DFT results

crystal & system & functional & remark & energy of the initial state relative to the neutral dangling bond alone, H2 in the gas and an electron at the conduction edge of Si0.75Ge0.25 [eV] & energy of the final state relative to the neutral dangling bond alone, H2 in the gas and an electron at the conduction edge of Si0.75Ge0.25 [eV] \\
\hline
SiO2 on Si0.75Ge0.25(110) strained to Si & Si dangling bond (backed by three Si, a centre of the Pb family) near the interface, 0.7 Å into the Si0.75Ge0.25 from interface 2, total charge -1, reaction: Si-H + H in a bond of the channel → bare Si + H2 & HISS & one path at one site in one model; the bonds that change differ from those named; the same calculation in HSE06 missed its lab check & 0.73 & 0.53 \\